Simulation summary

Q: What does DFT (PBEsol) give for BaCaSe2O6 (space group R-3) (remark: without LO-TO splitting)?
A: The maximum zone-center phonon frequency (no LO-TO splitting) is 769 cm^-1.